{"compound": "Mg₂B₂₄C", "space_group": "#118", "method": "DFT (r2SCAN)", "conduction-band effective mass [m_0]": 0.43}